Computed values

* amorphous InGaZnO4 with a surface OH density of 6.9 nm⁻², band of the bend of OH bonded to Ga (mixed with the bend of OH bonded to two Zn; the higher in wavenumber of 2 such; one mode per cell) at the reacting site after the step O-H* + AlMe3 → O-AlMe2* + CH4, A_cell = 1.2 nm²: r2SCAN+rVV10 (remark: one small patch, and a learned potential made the glass; the product may have lower forms) relative contribution of the named vibration to the band 53 %
* thermal atomic layer deposition of nickel on Ni(111) from allyl(cyclopentadienyl)nickel, then CH3CH2I, then H2, doses: 10 Pa for 2 s then 100 Pa for 10 s then 100 Pa for 10 s, with 5 s purges: a mean-field microkinetic model on r2SCAN+rVV10//rev-vdW-DF2 (worse than guessing on published processes) (remark: this model missed its lab check; the model has no sink for the precursor's carbon, so any that stays limits growth; self-limited growth) net Ni GPC at 300 °C 2.2 atoms/nm², net Ni GPC at 400 °C 2.2 atoms/nm²
* zircon-type ZrSiO4, V_Si, net spin moment: 1 μB for charge -1, 0 μB for charge -2, metastable defect configuration for charge -1: DD-r2SCAN (remark: one charge is never the lowest (negative U); such values missed their lab check) lattice relaxation energy in charge state -1, starting from the relaxed structure of charge state -2 1.85 eV, HR factor, q = -1, starting at the q = -2 geometry 59, ħΩ (charge -1, -1/-2 configuration coordinate) 28 meV, lattice relaxation energy in charge state -2, starting from the relaxed structure of charge state -1 1.87 eV, HR factor, q = -2, starting at the q = -1 geometry 44, ħΩ (charge -2, -1/-2 configuration coordinate) 38 meV
* α-cristobalite SiO2(101) surface with 4.9 single silanol groups per nm², gain peak (mostly the antisymmetric deformation of CH3 bonded to O) in the infrared difference spectrum (after less before, reacting groups only, field normal to the surface, 20 cm-1 line width) of the step Hf-O-H* + Ti(OMe)4 → Hf-O-Ti(OMe)3* + MeOH (earlier: HfCl4 binds at O-H and loses Cl as HCl, then H2O replaces the grafted group's Cl with OH, releasing HCl (three times)), A_cell = 1.6 nm²: r2SCAN+rVV10 (remark: such values missed their lab check in r2SCAN+rVV10; the product may have lower forms) harmonic vibrational frequency 1475 cm^-1
* amorphous In-Ga-Zn oxide (In:Ga:Zn = 1:4:1), Ga atom (bonded to 4 O; 3.13 Å from the defect) at an O vacancy holding two H (charge 0; as two H on metals; the missing O was bonded to 3 Ga and 1 Zn; nearest metals Ga at 1.7 Å, Ga at 2.0 Å, Ga at 2.4 Å, Zn at 2.7 Å and Ga at 3.5 Å): r2SCAN (remark: not checked against measurements; a learned potential made the glass; with the core hole its sign may differ) initial-state Ga 1s core-level shift (CLS) from the mean Ga binding energy in the defect-free film 0.54 eV, initial-state contribution to the Ga 1s binding energy shift, referenced to the same atom with no defect present 0.26 eV
* GaN (P63mc) with Hf on 1.39% of the Ga sites (6.1×10²⁰ cm⁻³), periodic array of neutral dopants, at the undoped r2SCAN lattice, no spin-orbit coupling: LAK on r2SCAN geometries (remark: not checked against measurements) host-core-aligned shift of the valence band maximum (VBM) with doping -0.046 eV, fraction of spectral weight preserved at the valence band edge 97 %, projection of the VBM state onto Hf 0.2 %, CBM shift upon doping, with host-core alignment -0.012 eV, unfolded spectral weight of the conduction band minimum 99 %, proportion of the CBM wavefunction residing on Hf 0.4 %
* clean C54-TiSi2(001) slab, surface Ti atom (bonded to 7 Si, and to F and C of the adsorbate; level with the adsorbate-free surface's top heavy atom; one of 2 alike) beside intact adsorbed CF2, adsorbed at a surface density of 0.64 × 10¹⁴ per cm²: r2SCAN ΔSCF on r2SCAN+rVV10 geometries (remark: its lab check passed, but had no case like this; the thin slab distorts; the surface is metastable, as it has a lower form; its calibration, in a metal, may not carry over; at best metastable, as a reacted form is lower) Ti 2p3/2 binding energy (referenced to the Fermi level, calibrated to one measured line) 453.87 eV
* monoclinic Ga2O3, Al_Ga–Be_Ga complex, charge 0, spin 1/2, on the Ga site with 4 O at a mean 1.84 Å and the Ga site with 6 O at a mean 2.00 Å, about C1 symmetry, nucleus: O with 1 Be at 1.60 Å and 2 Ga at 1.83 to 1.94 Å, 2.7 Å from the atom with the most spin, the lower in isotropic coupling's size of 2 such: r2SCAN on HSE06 geometries (remark: in a test radical the isotropic part was over 25% off the all-electron value) isotropic part of the ¹⁷O hyperfine tensor -5.21 MHz, anisotropic ¹⁷O hyperfine coupling constant b (A∥ = a + 2b) -6.78 MHz
* the reaction HCOOH* → COOH* + H* on Mo(321) precovered with 10.8 F per nm², 1.11 nm² cell: RPBE//rev-vdW-DF2 (remark: any barrier to entering the layer is left out) apparent activation barrier, referenced to the gas-phase reactant 1.12 eV
* initially clean Cu(110) with 11.2 S atoms added per nm², recoil ejection of S from the surface, topmost S, bonded to 4 Cu atoms of the slab, initial velocity along the outward normal, 0.72 nm² supercell, T = 0 K: r2SCAN molecular dynamics (remark: this method missed its lab check on differences between elements' cohesive energies) Eth for recoil ejection 6.21 eV, threshold recoil energy / frozen-atom removal energy 1.13
* h-BN, C_B–V_B complex, at the measured lattice, charge 0, Cs symmetry, local vibrational mode: the only one, mainly a stretch of N-C: r2SCAN (remark: may lie within the host's longitudinal optical band) fractional contribution of the defect's carbon atom to the kinetic energy of the mode 0.38, modal KE fraction (N neighbour, 1.30 Å from defect C) 0.23, mode KE fraction on one nearby B 0.07, mode KE fraction on one nearby N 0.03, modal KE fraction (N neighbour, 1.40 Å from defect C) 0.02, angle of the mode eigenvector to the crystallographic c axis at the defect's carbon atom 90 degrees
* clean Pt(111) surface, surface Pt atom (bonded to 9 Pt, and to Mo of the adsorbate; 0.1 Å above the adsorbate-free surface's top heavy atom) beside intact adsorbed MoO2Cl2, adsorbed at a surface density of 0.94 × 10¹⁴ per cm²: r2SCAN ΔSCF on r2SCAN+rVV10 geometries (remark: its lab check passed, but had no case like this; partly dissociated, with a bond stretched by over 18%) Pt 4f7/2 binding energy (referenced to the Fermi level, calibrated to one measured line) 71.53 eV, Pt 4f7/2 core-level shift with respect to the substrate line 0.46 eV, initial-state Pt 4f7/2 chemical shift referenced to the substrate signal 0.06 eV, final-state (screening) contribution to the Pt 4f7/2 binding energy shift from the substrate line 0.40 eV
* Mo3Al [Pm-3n], Cr3Si-type structure, in shear on (001) along [010], other stresses relaxed: r2SCAN strain along the plane normal under 21% shear 1.4 %, strain along the plane normal under 24.5% shear 1.9 %, strain along the plane normal under 28% shear 2.5 %, strain along the plane normal under 31.5% shear 3.2 %, strain along the plane normal under 35% shear 4.0 %, strain along the plane normal under 38.5% shear 4.8 %
* protolytic elimination of HCl from WO2Cl2 + CH3SH to form WO2(CH3S)Cl in the gas phase: transition-state theory with Eckart tunneling on ωB97M-V//ωB97X-D3(BJ) (remark: this method missed its lab check on rates) log₁₀[k∞(100 °C)/(cm³ molec⁻¹ s⁻¹)] -22.9, log₁₀[k∞(200 °C)/(cm³ molec⁻¹ s⁻¹)] -21.1, log₁₀[k∞(300 °C)/(cm³ molec⁻¹ s⁻¹)] -19.9, log₁₀[k∞(400 °C)/(cm³ molec⁻¹ s⁻¹)] -19.1
* ZnO, Os_Zn, net spin moment: 2 μB for charge +2, 3 μB for charge +1, metastable defect configuration for charge +2: r2SCAN (remark: the spin is unsure; this method missed its lab check) (+2/+1) level relative to the valence band maximum 1.25 eV, (+2/+1) level's depth below the conduction band minimum 0.01 eV
* V_Al near the interface of coherently strained Al0.5Ga0.5N on GaN(0001), depth 4.1 Å in Al0.5Ga0.5N from interface 1, GaN Ga-face (0001) contacting Al0.5Ga0.5N, bonded to 4 N: HSE06 (remark: one site in one model; this method missed its lab check) defect effective U parameter centered on charge state -1 0.42 eV, defect effective U parameter centered on charge state -2 0.27 eV
* a-HfO2 with 6.7 OH nm⁻², recoil ejection of Hf(OH) from the surface, whole Hf(OH) group kicked along the outward surface normal, 5 Hf–O bonds to the surface, group's Hf atom 3.64 Å below the topmost atom, 1.19 nm² cell, 0 K: r2SCAN (remark: not checked against measurements; a learned potential made the glass) energy required to fully detach neutral Hf(OH) without re-optimisation of either fragment 19.89 eV
* ZrSi2 [Cmcm, no. 63], site-exchange disorder, chemical long-range order 0.76 on a scale from 0 for random to 1 for ordered: PBEsol (remark: the lattice partly rebuilt itself on relaxing) D_calc 4.86 g/cc, relative volume difference from the pristine crystal with the same number of sites (uncertain by 0.5 percentage points or more) 3.0 %
* OH/NiO(100), clean surface, adsorbed without dissociation, 0.73/nm²: HSE06-D3//r2SCAN+rVV10 (remark: not checked against measurements; the gap nearly closes, so it's sensitive to the cell and method; no Hubbard U) Ead (negative values indicate attraction to the surface) -1.12 eV
* the first intermediate in the aqueous cleavage of the Hf-N bond of Hf(OH)3-NHHf(OH)3 (a cluster model of the oxidised surface of a nitride of Hf) by H3PO4, 3 further explicit waters, etchant at 1 mol/L, a path on which the metal first binds the new group; at this point: with the bond whole and a new group other than water on the metal: B3LYP-D4/C-PCM length of the Hf–N bond to the leaving group 2.255 Å
* ordered Mg0.125Zn0.875Se [F-43m, no. 216], C_Zn, ordered alloy, 24g site, 4 Se neighbours at a mean 2.46 Å: DD-RSH-CAM d_min(C–Se), q = +2 2.01 Å, carbon displacement from the lattice site in the +2 charge state 0.02 Å, d_min(C–Se), q = +1 1.93 Å, carbon displacement from the lattice site in the +1 charge state 0.54 Å, d_min(C–Se), q = 0 2.19 Å, carbon displacement from the lattice site in the 0 charge state 0.07 Å
* TaN [P-6m2, no. 187], In dissolved, element-rich limits at μi = μi(pure element) or where a vacancy formation energy reaches zero, other compounds neglected: optB86b-vdW on r2SCAN geometries (remark: the same calculation in r2SCAN missed its lab check; may not be converged with the cell's size; this route is in doubt) equilibrium activation energy Q for diffusion via N vacancies in the Ta-rich limit, measured from its lowest-energy site 10.85 eV, equilibrium activation energy Q for diffusion via N vacancies in the N-rich limit, measured from its lowest-energy site 18.86 eV
* gaseous MgCp(iPr), name: (cyclopentadienyl)(isopropyl)magnesium: G0W0@ωB97X-D3(BJ)//ωB97X-D3(BJ) (remark: not checked against measurements) IE of occupied level 2, numbered from the top with degenerate levels merged 8.9 eV, IE of occupied level 3, numbered from the top with degenerate levels merged 11.5 eV, IE of occupied level 4, numbered from the top with degenerate levels merged 11.5 eV, IE of occupied level 5, numbered from the top with degenerate levels merged 13.1 eV, IE of occupied level 6, numbered from the top with degenerate levels merged 13.2 eV, IE of occupied level 7, numbered from the top with degenerate levels merged 13.5 eV
* gaseous Mg(OH), name: hydroxomagnesium: binary-encounter-Bethe (BEB) theory on G0W0 levels//ωB97X-D3(BJ) (remark: this method missed its lab check) maximum total electron ionization cross section σ_max 5.54 Å²
* outward Cl diffusion at TaSi2(10-12) (Si-terminated), 1.0 Cl atoms/nm², from the most stable subsurface site within 2.15 Å of the surface to the most stable surface site: BEEF-vdW on rescaled rev-vdW-DF2 geometries (remark: not checked against measurements; a host atom moved far off its site; metastable, as a structure with a displaced host atom lies over 1 eV lower; the saddle leads to a state with a displaced host atom; not the effective barrier, as the route passes a lower minimum that would trap the atom) saddle-point energy relative to the initial site, ZPE not included 0.09 eV
* freestanding (0001)-oriented film of wurtzite ZnO (P63mc, 7 cation layers thick), 2 × 2, OH⁻ and H⁺ adsorbed on the positive and negative faces respectively, 2 of each per cell, 1 Be for Zn per 36 Å² cell in the outermost cation layer on the negative side: r2SCAN+rVV10 (remark: not checked against measurements) ECN_av(Be) 3.4, avg. bond length (Be) 1.660 Å, average net Bader charge per Be atom 1.74 e, mean change in the vectors of bonds distant from the dopant sites 0.00 Å
* Ta4N3 [I4/mmm, no. 139], Sn_N, vacancy-ordered rock-salt structure, lowest-energy inequivalent site: r2SCAN Bader charge on Sn -1.06 e, magnetic moment on the Sn atom 0 μ_B, relaxation volume 21.3 Å3, d_min(Sn-Ta) 2.50 Å, d_min(Sn-N) 3.10 Å
* MgAl2O4 spinel [Fd-3m, no. 227], vanadium replacing Al: DD-RSH-CAM d_min(V–O), q = +2 1.85 Å, vanadium displacement from the lattice site in the +2 charge state 0.00 Å, d_min(V–O), q = +1 1.89 Å, vanadium displacement from the lattice site in the +1 charge state 0.00 Å, d_min(V–O), q = 0 1.99 Å, vanadium displacement from the lattice site in the 0 charge state 0.00 Å
* GaP, Mg_Ga–V_Ga complex, net charge -2 e: r2SCAN Bader partial charge q on one phosphorus atom lying 1.5 Å from the defect center -0.69 e, P Bader charge (mean of 2 atoms, 2.8 Å from defect centre) -0.73 e, P Bader charge (mean of 2 atoms, 3.2 Å from defect centre) -1.06 e, Ga Bader charge (mean of 2 atoms, 3.3 Å from defect centre) 0.75 e, Ga Bader charge (mean of 2 atoms, 3.4 Å from defect centre) 0.78 e, Bader partial charge q on one phosphorus atom lying 3.4 Å from the defect center -0.51 e
* amorphous In-Ga mixed oxide with a molar In-to-Ga ratio of 1:2, In atom (with a share of the trapped electrons; neighbours O at 2.19, 2.20 and 2.46 Å; nearest metal In at 3.01 Å; 2.85 Å from the defect) at interstitial H (charge -1; as a hydroxyl; nearest metals Ga at 2.5 Å, Ga at 2.6 Å, In at 2.9 Å, In at 3.1 Å and Ga at 3.3 Å): HSE06 on r2SCAN geometries (remark: such values missed their lab check, which had only other elements; a learned potential made the glass; it may ionize in a larger cell; metals trap two of the electrons, and in HSE06 such forms are almost never as stable as charge +1) ¹¹⁵In nuclear quadrupole coupling constant (C_Q) 308 MHz, EFG asymmetry parameter η 0.27
* Pt_S in free-standing monolayer 1T-SnS2: dielectric-dependent range-separated hybrid r2SCAN (remark: one charge is never the lowest in HSE06 (negative U); such values missed their lab check) (+2/+1) level relative to the valence band maximum 1.45 eV, (+2/+1) level's depth below the conduction band minimum 2.13 eV, ε(+2/+1) − E_vac -6.57 eV, (+1/0) level relative to the valence band maximum 0.85 eV, (+1/0) level's depth below the conduction band minimum 2.73 eV, ε(+1/0) − E_vac -7.17 eV
* hydroxylated (0001) surface of α-Al2O3 with a bridging OH density of 15.3 nm⁻², reaction O-H* + Mn(EtCp)2 → O-Mn(EtCp)* + EtCpH (first ligand exchange), lateral cell area of 1.37 nm²: rev-vdW-DF2//r2SCAN+rVV10 (remark: r2SCAN+rVV10 missed its lab check on barriers; crowded by its periodic images) activation barrier relative to the adsorbed state 0.91 eV, reverse barrier from the adsorbed products 1.13 eV, ΔE‡_overall, largest rise from any state to a subsequent one, desorption step included 0.91 eV